compound	symmetry	theory	computed electronic band gap [eV]
VAl	Cmcm	HSE06 hybrid DFT	0.00
wurtzite-derived Mg2SbN3	-	DD-r2SCANH+SOC	3.34